Computed values

Compound & Space group & Case & Functional & Result \\
\hline
Ti3Nb2C4 & C2/m, No. 12 & (001) surface plane, 6.5-Å-thick slab & r2SCAN & DOS near EF (about ±0.2 eV) 0.744 states/eV per atom \\
Fr4HfTe4 & I-42m, No. 121 & (110) surface plane, 21.9-Å-thick slab & PBEsol & EA 1.97 eV \\
Hf5ZrVSb2 & Amm2, No. 38 & - & LDA & DOS near EF (about ±0.4 eV) 0.789 states/eV per atom \\
Ti2Ni & - & slab model of the (101) surface, approximately 14 Å thick, {310} in cubic notation, with niobium replacing the outermost titanium & r2SCAN & work function φ 3.51 eV \\
ZrTi6N7 & I4/mmm, No. 139 & Cl_N (site 1 of 4), doped with 14.3% chlorine & r2SCAN & DOS near EF (about ±0.4 eV) 0.436 states/eV per atom \\
Li2AcBS4 & I-42m, No. 121 & (100) surface plane, 15.8-Å-thick slab & HSE06 & VBM depth below vacuum 6.63 eV \\
RbHgBr3 & C2/m, No. 12 & (001) surface plane, 5.1-Å-thick slab & PBEsol & VBM depth below vacuum 6.63 eV \\
MnFe4PtNi2 & Cm, No. 8 & - & PBEsol & bulk modulus 184 GPa \\